DFT results

| formula | space group | case | functional | result |
|---|---|---|---|---|
| D022 VNi3 | I4/mmm, no. 139 | +1.12% shear deformation between [100] and [001] | WC | average DOS within approximately ±0.2 eV of the Fermi level 0.671 states/eV per atom; avg. Fermi velocity vF 2.710 10⁵ m/s |
| Mg3Rh2PtIn3 | P-62m | - | HISS | average DOS within approximately ±0.2 eV of the Fermi level 0.315 states/eV per atom |
| Cu3WAs2 | P-4m2 | on the lattice of CrCu3As2 | r2SCAN+rVV10 | average DOS within approximately ±0.2 eV of the Fermi level 0.278 states/eV per atom |
| Sc4PAsBi2 | P2/m, no. 10 | 0.5 GPa | DFT-HSE06 | average DOS within approximately ±0.2 eV of the Fermi level 0.151 states/eV per atom |
| ZrTiTe4 | P2/m, no. 10 | +5.4% shear deformation between [010] and [100] | r2SCAN+D3(BJ) | average DOS within approximately ±0.2 eV of the Fermi level 0.307 states/eV per atom; E(ε) − E(0) 4.092 meV per atom; shear stress 0.847 GPa |
| Ga2Al2N3P | P3m1 | - | vdW-DF2 | average DOS within approximately ±0.2 eV of the Fermi level 0.053 states/eV per atom |
| LaCo2SiGe | I4mm, no. 107 | - | DFT-PBEsol | average DOS within approximately ±0.2 eV of the Fermi level 0.801 states/eV per atom; Voigt–Reuss–Hill shear modulus 73.92 GPa; Hill Young's modulus EH 185.9 GPa; stiffness matrix element C11 227.4 GPa; stiffness matrix element C12 80.66 GPa; stiffness matrix element C13 98.60 GPa |
| ZnIr2Sn2 | P-3m1, no. 164 | - | vdW-DF2 | average DOS within approximately ±0.2 eV of the Fermi level 0.557 states/eV per atom |